Simulation summary

When the transition state of the gas-phase abstraction MoH2(EtCp)2 + CH3 → MoH(EtCp)2 + CH4 (doublet path) is calculated with ωB97X-D3(BJ), the r_Mo–H (breaking bond) is 1.70 Å, the Mayer bond order (MBO) of the Mo–H bond being broken is 0.75, the C···H separation in the nascent bond is 1.98 Å and the Mayer bond order of the incipient C···H bond is 0.17.